First-principles data

## tetragonal CoRuSc$_{2}$ in P4/mmm, Pd-for-Co substitution, substituted fraction x = 1/8
MACE-MPA-0 (machine-learned potential) results
ΔE$_{sub}$: -1.29 eV

## orthorhombic Ag$_{2}$K$_{3}$F$_{7}$ in Ccce, neutral F vacancy (site 2 of 3), supercell of 24 atoms
PBEsol results
electronic DOS in a window of about ±0.4 eV centered on the Fermi energy: 0.259 states/eV per atom